Boltzmann equation in r2SCAN predicts that Zn2AgBO4 [I-42m, no. 121] has a wave-like tunneling fraction of the lattice thermal conductivity at 300 K calculated with r2SCAN of 3.00 %, a ratio of maximum to minimum directional lattice thermal conductivity at 300 K from the Boltzmann transport equation with the r2SCAN functional of 1.38, a r2SCAN BTE phonon thermal conductivity κph in the direction of poorest heat conduction at 300 K of 5.32 W/(m·K), a mean relative phonon linewidth at 300 K (r2SCAN) of 2.0 % and an average lattice thermal conductivity at 300 K from the Boltzmann transport equation with r2SCAN of 6.65 W/(m·K).
Boltzmann equation in r2SCAN predicts that InCu2BSe4 [I-4, no. 82] has a wave-like tunneling fraction of the lattice thermal conductivity at 300 K calculated with r2SCAN of 4.00 %, a ratio of maximum to minimum directional lattice thermal conductivity at 300 K from the Boltzmann transport equation with the r2SCAN functional of 1.03, a r2SCAN BTE phonon thermal conductivity κph in the direction of poorest heat conduction at 300 K of 3.23 W/(m·K), a mean relative phonon linewidth at 300 K (r2SCAN) of 3.1 % and an average lattice thermal conductivity at 300 K from the Boltzmann transport equation with r2SCAN of 3.30 W/(m·K).
Boltzmann equation in r2SCAN gives RbAuAl2Te4 (rubidium gold aluminum telluride) [P1, no. 1] a wave-like tunneling fraction of the lattice thermal conductivity at 300 K calculated with r2SCAN of 35 %, a ratio of maximum to minimum directional lattice thermal conductivity at 300 K from the Boltzmann transport equation with the r2SCAN functional of 1.92, a r2SCAN BTE phonon thermal conductivity κph in the direction of poorest heat conduction at 300 K of 0.17 W/(m·K), a mean relative phonon linewidth at 300 K (r2SCAN) of 4.9 % and an average lattice thermal conductivity at 300 K from the Boltzmann transport equation with r2SCAN of 0.24 W/(m·K).
Boltzmann equation in r2SCAN gives Rb5AlO4 (rubidium aluminum oxide) [Pca21, no. 29] a wave-like tunneling fraction of the lattice thermal conductivity at 300 K calculated with r2SCAN of 48 %, a ratio of maximum to minimum directional lattice thermal conductivity at 300 K from the Boltzmann transport equation with the r2SCAN functional of 1.93, a r2SCAN BTE phonon thermal conductivity κph in the direction of poorest heat conduction at 300 K of 0.37 W/(m·K), a mean relative phonon linewidth at 300 K (r2SCAN) of 6.3 % and an average lattice thermal conductivity at 300 K from the Boltzmann transport equation with r2SCAN of 0.54 W/(m·K).